DFT results

molybdenum monophosphide (MoP) [Pnma] / HSE06 (remark: doubtful: it includes the strain energy of another functional's geometry) / energy relative to the WC-type phase 112.2 meV/atom
InLiNa₂Br₆ [R3] / r2SCAN / cell volume per atom 29.7 A^3/atom
L12 AgCu₃ / PET-MAD-S 1.6 (machine-learned potential) / Voigt–Reuss–Hill shear modulus 45.08 GPa / aggregate Young's modulus Y (VRH) 120.4 GPa / C11 154.9 GPa / C12 105.3 GPa / C44 67.20 GPa / VRH Poisson's ratio 0.335
PtSrO₃ [Imma], -2% biaxial strain in the (100) plane / mBJ / calculated energy gap 0.68 eV
Ta2NbSnS8 [Pmm2] / rVV10 / heat of formation -0.86 eV/atom
Ac₄N₂S₃ [C2/m] / PBEsol / calculated lowest direct bandgap 1.302 eV
Al₆Zr₂Y [P6/mmm] / LDA / N(E) within ~0.2 eV of E_F 0.340 states/eV per atom
Mg₃HgTeSe₃ [Amm2] / r2SCAN / mean Se–neighbor distance (4 nearest neighbors) 2.619 Å